Within r2SCAN, F at the coincidence interface between Ru(0001) and bcc Ta(110) (most favourable solute site, one atom per 0.76 nm² of interface, 6:5 surface-cell matching, twisted by 19.5°, Ta lattice strained 0.2% and -1.8%) (remark: an idealized interface, with no sites tried inside the Ta) is found to have a solute-to-nearest-Ta distance for the F solute of 2.06 Å, a Bader partial charge of the F impurity atom of -0.87 e and a Voronoi cell volume of the F solute of 12.1 Å3.